Simulation summary

- tetragonal HgZnTe2 (space group I-42d, no. 122), temperature: 300: derived from AMSET without the carriers' screening of phonons (r²SCAN's bands fitted to HSE06's, with spin-orbit coupling), and from the phonons' Boltzmann equation (r²SCAN) peak figure of merit with holes at 900 K for the lattice scaled from 300 K 1.79